First-principles data

* KInSe in Cmcm: DFT (PBEsol) K$_{0}$ 26 GPa
* In$_{4}$P$_{3}$Te in Pm$\bar{3}$m: TM average volume per atom 22.4 Å³/atom